Computed values

A Zn atom (bonded to 5 O; to 4 O without the defect; 3.23 Å from the defect) at an O vacancy (charge 0; the missing O was bonded to 1 In, 1 Ga and 1 Zn; nearest metals Zn at 2.2 Å, In at 2.2 Å, Ga at 2.6 Å, Zn at 3.2 Å and Zn at 3.3 Å) in amorphous InGaZnO4 of low density (5.53 g/cm³) was studied in DFT (r2SCAN) (remark: not checked against measurements; a learned potential made the glass; it may ionize in a larger cell; with the core hole its sign may differ), where its initial-state Zn 1s core-level shift (CLS) from the mean Zn binding energy in the defect-free film equals -0.25 eV and its Zn 1s binding energy shift in the initial-state approximation, relative to the same atom without the defect equals -0.33 eV. Within DFT (r2SCAN), a Zn atom (bonded to 4 O; 3.36 Å from the defect) at interstitial H (charge -1; as H on metal; nearest metals In at 1.8 Å, Zn at 1.9 Å, In at 2.3 Å, Ga at 2.5 Å and Zn at 3.4 Å) in non-crystalline In–Ga–Zn oxide with [In]:[Ga]:[Zn] = 5:1:3 (remark: not checked against measurements; a learned potential made the glass; usually not the lowest form at this charge; without the cell's charged background, about 0.2 eV higher per unit of positive charge; with the core hole its sign may differ) is found to have an initial-state Zn 1s core-level shift (CLS) from the mean Zn binding energy in the defect-free film of -0.32 eV and a Zn 1s binding energy shift in the initial-state approximation, relative to the same atom without the defect of -0.07 eV. Within DFT (r2SCAN), a Zn atom (bonded to 3 O and 1 H; to 4 O without the defect; 1.72 Å from the defect) at an O vacancy holding two H (charge 0; as two H on metals; the missing O was bonded to 1 Ga and 3 Zn; nearest metals Zn at 2.0 Å, Zn at 2.1 Å, Ga at 2.6 Å, Zn at 2.8 Å and Zn at 3.3 Å) in non-crystalline In–Ga–Zn oxide with [In]:[Ga]:[Zn] = 1:3:6 (remark: not checked against measurements; a learned potential made the glass; with the core hole its sign may differ) is found to have an initial-state Zn 1s core-level shift (CLS) from the mean Zn binding energy in the defect-free film of -0.07 eV and a Zn 1s binding energy shift in the initial-state approximation, relative to the same atom without the defect of 0.15 eV. Within DFT (r2SCAN), a Zn atom (bonded to 4 O; 2.78 Å from the defect) (the lower in shift of 2 such) at an O vacancy holding two H (charge 0; as two H on metals; the missing O was bonded to 1 In and 3 Zn; nearest metals Zn at 1.9 Å, Zn at 2.1 Å, In at 2.1 Å, Zn at 2.8 Å and Zn at 3.3 Å) in non-crystalline In–Ga–Zn oxide with [In]:[Ga]:[Zn] = 3:1:1 (remark: not checked against measurements; a learned potential made the glass; with the core hole its sign may differ) is found to have an initial-state Zn 1s core-level shift (CLS) from the mean Zn binding energy in the defect-free film of 0.01 eV and a Zn 1s binding energy shift in the initial-state approximation, relative to the same atom without the defect of 0.03 eV. Within DFT (r2SCAN), a Zn atom (bonded to 3 O; to 4 O without the defect; 1.82 Å from the defect) at an O vacancy (charge 0; the missing O was bonded to 1 Ga and 2 Zn; nearest metals Zn at 1.5 Å, Ga at 1.6 Å, Zn at 1.8 Å, Zn at 3.4 Å and In at 3.6 Å) in non-crystalline In–Ga–Zn oxide with [In]:[Ga]:[Zn] = 1:1:4 (remark: not checked against measurements; a learned potential made the glass; with the core hole its sign may differ) is found to have an initial-state Zn 1s core-level shift (CLS) from the mean Zn binding energy in the defect-free film of 0.43 eV and a Zn 1s binding energy shift in the initial-state approximation, relative to the same atom without the defect of 0.85 eV. Within DFT (r2SCAN), a Zn atom (bonded to 4 O; 3.88 Å from the defect) at an O vacancy (charge 0; the missing O was bonded to 1 In, 1 Ga and 2 Zn; nearest metals In at 1.4 Å, Zn at 1.8 Å, Zn at 2.6 Å, Ga at 3.0 Å and Ga at 3.6 Å) in non-crystalline In–Ga–Zn oxide with [In]:[Ga]:[Zn] = 3:1:2 (remark: not checked against measurements; a learned potential made the glass; with the core hole its sign may differ) is found to have an initial-state Zn 1s core-level shift (CLS) from the mean Zn binding energy in the defect-free film of 0.13 eV and a Zn 1s binding energy shift in the initial-state approximation, relative to the same atom without the defect of -0.14 eV. Within DFT (r2SCAN), a Zn atom (bonded to 3 O and 1 H; to 4 O without the defect; 1.79 Å from the defect) at an O vacancy holding two H (charge +2; as one H on metal and a hydroxyl; the missing O was bonded to 2 Ga and 1 Zn; nearest metals Ga at 1.4 Å, Zn at 1.9 Å, Ga at 2.3 Å, Zn at 3.6 Å and Zn at 3.6 Å) in a-GaZnO (Ga:Zn = 1:5) (remark: not checked against measurements; a learned potential made the glass; includes a lasting rearrangement of the glass; without the cell's charged background, about 0.2 eV higher per unit of positive charge; with the core hole its sign may differ) is found to have an initial-state Zn 1s core-level shift (CLS) from the mean Zn binding energy in the defect-free film of 0.48 eV and a Zn 1s binding energy shift in the initial-state approximation, relative to the same atom without the defect of 0.63 eV. A Zn atom (bonded to 4 O; 3.34 Å from the defect) at an O vacancy holding two H (charge 0; as two H on metals; the missing O was bonded to 2 Ga and 1 Zn; nearest metals Ga at 1.7 Å, Zn at 2.0 Å, Ga at 2.0 Å, Ga at 3.1 Å and In at 3.4 Å) in amorphous In-Ga-Zn oxide (In:Ga:Zn = 1:3:2) was studied in DFT (r2SCAN) (remark: not checked against measurements; a learned potential made the glass; with the core hole its sign may differ), where its initial-state Zn 1s core-level shift (CLS) from the mean Zn binding energy in the defect-free film equals 0.44 eV and its Zn 1s binding energy shift in the initial-state approximation, relative to the same atom without the defect equals 0.26 eV.